DFT results

DFT (PBEsol) predicts that wurtzite ZnO doped with 25% Cd on the cation sites (fully relaxed, single Zn36Cd12O48 SQS) (remark: not checked against measurements) has a lattice constant a of 3.321 angstrom and a cell parameter c of 5.324 angstrom. r2SCAN+rVV10 gives rock salt AlN with Zn on 4.17% of the cation sites and Hf on 4.17% of the cation sites (stress-free, one quasi-random Al44Zn2Hf2N48 cell) (remark: not checked against measurements) a lattice constant a of 4.079 angstrom. DFT-LDA predicts that perovskite-phase SrTiO3 (I4cm phase, (001) film, biaxial strain of -3%, a ≤ b in pseudocubic notation) (remark: not checked against measurements) has an a of 3.738 angstrom, a unit cell parameter b of 3.738 angstrom, a unit-cell edge length c of 3.983 angstrom, a volume per formula unit of 55.66 Å^3 and an average inter-octahedral bond angle at the shared anions of 166.6 deg. r2SCAN meta-GGA predicts that hexagonal AlN (layered, basal planes fixed flat) with 18.8% Ca cation-site occupancy and a compensating N-site vacancy fraction of 6.25% (fully relaxed, single Al39Ca9N45 SQS) (remark: not checked against measurements) has a lattice constant a of 3.386 angstrom and a cell parameter c of 4.389 angstrom. DFT-LDA predicts that wurtzite GaN with Gd on 16.7% of the cation sites ((0001) film at -2% biaxial strain, one quasi-random Ga40Gd8N48 cell) (remark: not checked against measurements) has a lattice constant a of 3.197 angstrom and a cell parameter c of 5.307 angstrom. r2SCAN+rVV10 gives wurtzite GaN doped with 33.3% Gd on the cation sites ((0001) film, 0% biaxial strain, one Ga32Gd16N48 SQS) (remark: not checked against measurements) a lattice constant a of 3.404 angstrom and a cell parameter c of 5.354 angstrom. r2SCAN meta-GGA predicts that wurtzite AlN co-doped with Zn (8.33% of cation sites) and V (4.17% of cation sites) (fully relaxed, single Al42Zn4V2N48 SQS) (remark: not checked against measurements) has a lattice constant a of 3.123 angstrom and a cell parameter c of 5.005 angstrom. r2SCAN meta-GGA gives polar orthorhombic (Pca21) Hf0.5Zr0.5O2 with Si on 6.25% of the cation sites ((111) film at -2% biaxial strain, one quasi-random Hf15Zr15Si2O64 cell) (remark: not checked against measurements) a lattice constant a of 5.291 angstrom, a b-axis lattice parameter of 4.985 angstrom and a cell parameter c of 5.028 angstrom. r2SCAN+rVV10 predicts that rs-AlN with 33.3 cation% Yb (fully relaxed, single Al32Yb16N48 SQS) (remark: not checked against measurements) has a lattice constant a of 4.356 angstrom. r2SCAN+rVV10 predicts that perovskite SrTiO3:Mg,Nb (1 Mg_Ti + 2 Nb_Ti per 8 f.u.) (lowest-energy configuration found, zero stress, space group P1, pseudocubic axes with a ≤ b ≤ c) (remark: not checked against measurements; its symmetry isn't settled) has an a of 3.912 angstrom, a unit cell parameter b of 3.913 angstrom, a unit-cell edge length c of 3.967 angstrom, a volume per formula unit of 60.73 Å^3 and an average inter-octahedral bond angle at the shared anions of 170.8 deg. DFT-LDA gives CaTiO3 (perovskite, 8 f.u. cell, 2 Zr in place of Ti) (SG P21, 1 SQS cell, unstressed, pc axes a ≤ b ≤ c) (remark: not checked against measurements; functionals give different space groups) an a of 3.814 angstrom, a unit cell parameter b of 3.817 angstrom, a unit-cell edge length c of 3.822 angstrom, a volume per formula unit of 55.62 Å^3, an average inter-octahedral bond angle at the shared anions of 150.3 deg and a maximum lattice angle deviation from 90° of 1.5 deg. DFT (PBEsol) predicts that wurtzite GaN co-doped with Mg (4.17% of cation sites) and Nb (2.08% of cation sites) (fully relaxed, single Ga45Mg2NbN48 SQS) (remark: not checked against measurements) has a lattice constant a of 3.196 angstrom and a cell parameter c of 5.194 angstrom. DFT (PBEsol) gives Hf-doped wurtzite AlN with Hf on 6.25% of cation sites and charge-compensating vacancies on 2.08% of cation sites ((0001) film, 0% biaxial strain, one Al44Hf3N48 SQS) (remark: not checked against measurements) a lattice constant a of 3.147 angstrom and a cell parameter c of 5.001 angstrom. DFT (PBEsol) predicts that wurtzite AlN doped with 25% In on the cation sites (fully relaxed, single Al36In12N48 SQS) (remark: not checked against measurements) has a lattice constant a of 3.213 angstrom and a cell parameter c of 5.171 angstrom. r2SCAN+rVV10 predicts that a rutile cell of 8 TiO2 formula units with 2 Ti replaced with Y and 1 O atom removed (min-energy config. found, (001) film, +2% biaxial strain, SG Imm2, ideal rutile axes, a ≤ b) (remark: not checked against measurements) has an a of 4.841 angstrom, a unit cell parameter b of 4.841 angstrom, a unit-cell edge length c of 3.100 angstrom, a volume per formula unit of 36.13 Å^3 and a maximum lattice angle deviation from 90° of 6.1 deg. DFT (PBEsol) predicts that wurtzite Al0.75Sc0.25N carrying Si on the cation sublattice at 8.33% site occupancy and C on the anion sublattice at 8.33% site occupancy (fully relaxed, single Al32Sc12Si4C4N44 SQS) (remark: not checked against measurements) has a lattice constant a of 3.230 angstrom and a cell parameter c of 4.968 angstrom. r2SCAN meta-GGA gives Ni3Hf2Si4 in Cmce (b > c > a) an a of 5.150 angstrom, a unit-cell parameter b of 13.587 angstrom and a cell parameter along the c axis of 6.822 angstrom. r2SCAN+rVV10 gives the 8-formula-unit perovskite SrTiO3 cell containing 2 Y in place of Ti and 1 vacant O site (lowest-energy configuration found, zero stress, space group P1, pseudocubic axes with a ≤ b ≤ c) (remark: not checked against measurements) an a of 3.987 angstrom, a unit cell parameter b of 3.987 angstrom, a unit-cell edge length c of 4.056 angstrom, a volume per formula unit of 64.47 Å^3, an average inter-octahedral bond angle at the shared anions of 160.9 deg and a maximum lattice angle deviation from 90° of 0.2 deg. DFT-LDA gives an anatase TiO2 supercell of 16 formula units with 1 Mg and 2 Ta substituting for Ti (lowest-energy arrangement identified, zero stress, space group P-4m2, ideal anatase cell setting with a ≤ b) (remark: not checked against measurements) an a of 3.760 angstrom, a unit cell parameter b of 3.760 angstrom, a unit-cell edge length c of 9.577 angstrom and a volume per formula unit of 33.86 Å^3. r2SCAN+rVV10 gives planar-constrained hexagonal h-Ga0.75Sc0.25N with 2.08% of the cations replaced by B (fully relaxed, single Ga35Sc12BN48 SQS) (remark: not checked against measurements) a lattice constant a of 3.391 angstrom and a cell parameter c of 4.615 angstrom. DFT (PBEsol) predicts that Ga3Ni2 in P-3m1 has an a of 4.012 angstrom and a cell parameter along the c axis of 4.845 angstrom. Experiment gives it a = 4.05, c = 4.89 Å (D5_13). r2SCAN+rVV10 predicts that wurtzite AlN co-doped with Ca (16.7% of cation sites) and Hf (16.7% of cation sites) ((0001) film, +2% biaxial strain, one Al32Ca8Hf8N48 SQS) (remark: not checked against measurements) has a lattice constant a of 3.364 angstrom and a cell parameter c of 5.029 angstrom. DFT (PBEsol) predicts that layered hexagonal (held flat) ZnO (clamped to the wurtzite phase's (0001) plane at -1% biaxial strain) (remark: not checked against measurements) has a lattice constant a of 3.197 angstrom and a cell parameter c of 4.982 angstrom. DFT (PBEsol) gives polar orthorhombic (space group No. 29) HfO2 co-substituted with Y (12.5% of cation sites) and Si (6.25% of cation sites) plus compensating O-site vacancies (3.12% of O sites) (fully relaxed, single Hf26Y4Si2O62 SQS) (remark: not checked against measurements; the polar phase is strongly distorted) a lattice constant a of 5.251 angstrom, a b-axis lattice parameter of 5.057 angstrom and a cell parameter c of 5.091 angstrom.